Calculated properties

MoSe2/GaGeTe heterobilayer by HSE06 with r²SCAN's spin-orbit shift → calculated bandgap of the bottom layer 1.58 eV, calculated bandgap of the top layer 1.79 eV
cubic Si(111) covered by tetragonal Ca4Bi2O(001), fit 3 by r²SCAN+rVV10 → closest atomic contact across the interface 2.82 Å
trigonal SiO2(10-10) covered by orthorhombic Sr2Ge(100) by r²SCAN+rVV10 → closest atomic contact across the interface 2.40 Å
cubic GaP(111)B covered by GaSe(0001) [P63/mmc] by r²SCAN+rVV10 → work of separation W_sep 0.373 J m⁻², closest atomic contact across the interface 2.53 Å, interface dipole potential step ΔV -0.805 eV